{"formula": "cubic BN", "case": "complex formed by C substituting for N and C substituting for N, charge -1, spin 1/2, about C2v symmetry, nucleus: B with 4 N at 1.56 to 1.57 Å, 3.97 Å from the atom with the most spin, mean of 2 alike", "xc": "HSE", "remark": "in a test radical the isotropic part was over 25% off the all-electron value", "principal ¹¹B hyperfine value (smallest in size) [MHz]": 1.71, "principal ¹¹B hyperfine value (middle in size) [MHz]": 1.72, "principal ¹¹B hyperfine value (largest in size) [MHz]": 4.63, "core-polarization part of the isotropic ¹¹B hyperfine coupling [MHz]": -0.67}